DFT results

- hexagonal NbTaC2 (P-6m2), P = 5 GPa, initial space group P-6m2: DFT-PBE volume 12.9 Å³/atom
- orthorhombic VPbH8 (Amm2): DFT-PBEsol (remark: not the ground state) volume 8.3 Å³/atom
- monoclinic TiHf3O8 (P2/m), at 3 GPa: DFT-r2SCAN volume 11.8 Å³/atom
- tetragonal Cu2ThGe2 (P4/nmm): r²SCAN+SOC volume 17.6 Å³/atom